ordered BeGeP1.5Sb0.5 (C2, monoclinic)
functional: GGA-PBEsol
formation energy: -0.1 eV per atom

Hf2NiAg3 (P4mm, tetragonal)
functional: HSE
remark: doubtful: it includes the strain energy of another functional's geometry
formation energy: -0.1 eV per atom